At the r2SCAN+rVV10 level, the (11-20) surface of SrLaPS in R3m (ending in SrLaPS over SrLaPS) shows a specific surface energy of 1.19 J/m².